| crystal | symmetry | system | functional | remark | result |
|---|---|---|---|---|---|
| La3Ta2N3O4 | I-4m2, #119 | uniaxial ε_[110] = -2.25%, ε_⊥ = 0 | PBEsol | - | density of states within about 0.4 eV of the Fermi level 0.251 states/eV per atom; energy relative to the unstrained cell 7.007 meV/atom; uniaxial stress, positive in tension -7.285 GPa |
| MoSTe | R3m, #160 | - | optB88-vdW | - | computed smallest direct gap 1.309 eV |
| Mg7PbSe6Te2 | Amm2, #38 | -1.2% [001] uniaxial strain | PET-MAD-S 1.6 (machine-learned potential) | - | volume 29 Å³ per atom |
| Zn2HfSnO6 | R3 | -0.8% biaxial strain in the (11-20) plane | PBEsol | - | lattice constant a 5.250 Å; lattice constant c 14.07 Å; density 7.715 g/cm³; mean distance to the nearest neighbour 1.995 Å; shortest distance from Zn to its first shell of neighbours 1.974 Å; longest distance from Zn to its first shell of neighbours 1.998 Å |
| elpasolite Cs2LiLaCl6 | - | - | PBEsol+D3(BJ) | without LO-TO splitting | highest zone-center phonon 298 cm⁻¹ |
| TiMoSe4 | P-6m2, #187 | +1% [0001] uniaxial strain | PBE+rVV10L | - | computed band gap 0.0 eV |
| NaPb | P4/mmm, #123 | - | r²SCAN | - | bulk modulus 28 GPa |
| ZrTiFe2H2 | Amm2, #38 | - | PBE | - | formation energy -0.2 eV per atom |
| CdZn4STe4 | Imm2, #44 | - | PBE | - | formation energy -0.5 eV per atom |
| GaAl2Sb3 | P3m1, #156 | - | PBE+SOC | - | volume 30 Å³ per atom |
| fluorite-type PtAl2 | - | (001) plane strained biaxially by +1% | r²SCAN | - | density of states within about 0.2 eV of the Fermi level 0.381 states/eV per atom; mean Fermi velocity 10.30 10⁵ m/s |
| Rb4GeS4 | P-43m | -4.5% biaxial strain in the (001) plane, other dimensions held | HSE06@PBE | - | computed smallest direct gap 3.718 eV |
| InBAsSb | R3m | - | r²SCAN | - | volume 23 Å³ per atom |
| PtPdNi4 | R-3m, #166 | - | rSCAN | - | magnetic moment 0.6 μB per atom |
| ScInAlN3 | P3m1, #156 | ordering with P3m1 symmetry, 25% of pairs unlike | r²SCAN | - | electron effective mass 0.68 electron masses |
| monoclinic CoSb2 | - | -1.2% [100] uniaxial strain | LDA | - | density of states within about 0.4 eV of the Fermi level 0.268 states/eV per atom |
| Pb3HgS4 | R-3m, #166 | - | r²SCAN | - | computed band gap 0.7 eV |
| HgZnBiCl | P3m1, #156 | - | PBE | - | formation energy -0.2 eV per atom |
| Ba2FeNbO6 | Amm2, #38 | - | PBE | - | lattice constant a 8.474 Å; lattice constant b 5.719 Å; lattice constant c 5.723 Å; density 6.219 g/cm³; mean distance to the nearest neighbour 2.145 Å; shortest distance from Fe to its first shell of neighbours 2.018 Å |
| ordered SnS1.25Se0.75 | R3m, #160 | (0001) plane strained biaxially by +0.8% | LDA | - | volume 24 Å³ per atom |
| Al3PAs2 | P3m1 | - | LDA | doubtful: it includes the strain energy of another functional's geometry | formation energy -0.5 eV per atom |
| ordered Zr0.5Hf0.5O2 | P-4m2, #115 | - | WC | doubtful | hole mass (harmonic mean over directions) 1.242 m_e |
| ordered AlP0.5As0.5 | P-4m2, #115 | - | GFN1-xTB (tight binding) | - | volume 21 Å³ per atom |
| CoVSe4 | Cmmm, #65 | - | LDA | - | density 6.498 g/cm³; mean distance to the nearest neighbour 2.333 Å; lattice constant a 7.840 Å; lattice constant b 8.012 Å; lattice constant c 3.464 Å; mean distance from the Se site to its 3 nearest neighbours 2.360 Å |